Simulation summary

PBEsol on r2SCAN+rVV10 geometries gives a free-standing HfO2 slab (parent phase: monoclinic P21/c, orientation: (110), cation layers: 8) (substitutional NH on O sites, 3 per side per 38 Å² cell) (remark: not checked against measurements; sensitive to the arrangement of H) a magnitude of the vacuum-level step across the film of 0.01 eV.